DFT results

| Crystal | System | Theory | Remark | Result |
|---|---|---|---|---|
| B4-type AlN with 25% of its cation sites occupied by B, columnar dopant ordering along the c axis | Al₃₆B₁₂N₄₈ supercell, zero stress, monodomain | HSE06 | not checked against measurements | piezoelectric coefficient e33 1.35 C m⁻²; piezoelectric coefficient e31 -0.50 C m⁻²; piezoelectric coefficient e15 -0.17 C m⁻²; piezoelectric modulus e31,f of a laterally clamped film -0.96 C m⁻² |
| polar orthorhombic (Pca21) ZrO2 with Al on 6.25% of the cation sites and F on 3.12% of the anion sites | stress-free, one quasi-random Zr30Al2O62F2 cell, single domain, axis 1 the long one and 3 along the polarization as counted from fluorite | r²SCAN | not checked against measurements | piezoelectric coefficient e33 -1.57 C m⁻²; piezoelectric coefficient e31 -2.34 C m⁻²; piezoelectric coefficient e32 -1.93 C m⁻²; piezoelectric coefficient e15 -0.53 C m⁻²; piezoelectric coefficient e24 0.79 C m⁻² |
| wurtzite AlN with 4.17% Nd on the cation sublattice | cell and ions relaxed to zero stress, one Al₄₆Nd₂N₄₈ SQS cell, single ferroelectric domain | HSE06 | not checked against measurements | piezoelectric coefficient e33 1.54 C m⁻²; piezoelectric coefficient e31 -0.60 C m⁻²; piezoelectric coefficient e15 -0.38 C m⁻²; piezoelectric modulus e31,f of a laterally clamped film -1.08 C m⁻² |
| polar Pca2₁ phase of Hf₀.₅Zr₀.₅O₂ with 6.25 cat.% La and compensating vacancies on 1.56% of O sites | single-domain (111) epitaxial film at -1% in-plane biaxial strain, single Hf₁₅Zr₁₅La₂O₆₃ SQS, 1 ∥ long axis, 3 ∥ polarization defined relative to the fluorite phase | PBEsol | not checked against measurements | piezoelectric coefficient e33 -1.57 C m⁻²; piezoelectric coefficient e31 -1.25 C m⁻²; piezoelectric coefficient e32 -1.61 C m⁻²; piezoelectric coefficient e15 -0.28 C m⁻²; piezoelectric coefficient e24 0.69 C m⁻² |